| Compound | Space group | Case | Theory | Remark | E_strain [meV per atom] | Axial stress under uniaxial loading (tensile positive) [GPa] |
|---|---|---|---|---|---|---|
| Y2Ni3PCl | No. 160 | -1% uniaxial strain along [0001] | MACE-MPA-0 (machine-learned potential) | doubtful: it relaxed to a cell whose proportions differ from the given one's by over 8% | 0.174 | -0.329 |